Calculated properties

| compound | case | method | ⟨r(Fe–O_phenolic)⟩ [Å] | ⟨r(Fe–OH2)⟩ [Å] | number of H-bonds donated to outer-shell waters | number of hydrogen bonds accepted from outer-sphere water molecules |
|---|---|---|---|---|---|---|
| [Fe(C6H4O2)2(H2O)]2- (solvent: water) | square pyramidal, quintet, ligand bound by 4 phenolic O; ligand, in any protonation state: catecholate | B3LYP-D4/C-PCM with 12 explicit outer waters | 2.095 | 2.151 | 2 | 8 |